DFT results

Task: estimate the optB88-vdW//rev-vdW-DF2 result for SiBr2Cl* dissociation to SiBrCl* + Br* over Si-terminated HfSi(210) (lattice constants b < c < a) (remark: not checked against measurements).
Answer: ΔE_rxn (species adsorbed separately) -0.33 eV